First-principles data

Calculations on Cu replacing Mn (Cu_Mn) in monoclinic H2MnO2 (C2/m) (1 in 6) with DFT-HSE06 yield a calculated HOMO-LUMO gap of 1.396 eV, a M_tot per cell of 4 μB and a maximum spin magnetic moment on a single atom of 4.599 μB. With vdW-DF-cx, we obtain for Sb replacing W (Sb_W) (next to 3 S and 3 Te) in trigonal ordered W0.5Mo0.5S1.5Te0.5 (P3m1) (1 in 6) a calculated HOMO-LUMO gap of 0.000 eV. Calculations on vanadium replacing W (site 3 of 4) in monoclinic ordered WS1.25Se0.75 (Pm) (25% V) with GFN1-xTB (tight binding) yield a calculated HOMO-LUMO gap of 0.000 eV. With GFN1-xTB (tight binding), we obtain for As replacing Ge (As_Ge) (site 5 of 6) in trigonal ordered Si0.5Ge0.5 (P3m1) (1 in 18) a calculated HOMO-LUMO gap of 0.000 eV. With HSE06+D3(BJ), we obtain for Ga replacing Zn (Ga_Zn) (site 3 of 3) in trigonal ordered Cd0.25Zn0.75O (P3m1) (under +0.75% of biaxial strain in the (0001) plane, 16.7% Ga) a calculated HOMO-LUMO gap of 0.000 eV. Calculations on Ge replacing As (Ge_As) in orthorhombic Mg6As2BiSb (Fmm2) (1 in 10) with DFT-PBE yield a calculated HOMO-LUMO gap of 0.000 eV. Calculations on Pb replacing Bi (Pb_Bi) (site 2 of 2) in a sheet of Bi2InSbS2Te4 (1 in 4) with DFT-HSE06 yield a calculated HOMO-LUMO gap of 0.000 eV. Calculations on As substituting for S (site 1 of 3) in TiSnS3Se (P3m1) (8.33% As) with DFT (LDA) yield a calculated HOMO-LUMO gap of 0.000 eV. Calculations on a neutral vacant Si site (Va_Si) (site 1 of 3) in trigonal HfSiC2 (P3m1) (36-atom cell) with DFT-r2SCAN yield a calculated HOMO-LUMO gap of 0.000 eV. Calculations on Hg5S4Te (I-4m2) with DFT-PBEsol yield a calculated HOMO-LUMO gap of 0.000 eV. With DFT (LDA), we obtain for a neutral Ti vacancy in BaAg2TiS4 (I222) (32-atom cell) a calculated HOMO-LUMO gap of 0.000 eV. Calculations on N substituting for O in PdCu2O4 (C2/c) (1 in 16) with r2SCAN+D3(BJ)-ATM yield a calculated HOMO-LUMO gap of 0.000 eV.